Crystal  Space group  Theory  Result
C18H34Ge4S2  P-1  r²SCAN+rVV10  calculated least direct gap 2.64 eV
C8H8Br2CoN4  I4122  HSE  calculated least direct gap 3.63 eV
K3GaSe3  P21/c  HSE  calculated least direct gap 3.36 eV; calculated band gap with spin-orbit coupling 3.23 eV
vacancy-ordered double perovskite SnK2Br6  Fm-3m  HSE  calculated least direct gap 2.16 eV; calculated band gap with spin-orbit coupling 2.05 eV; calculated least direct gap with spin-orbit coupling 2.05 eV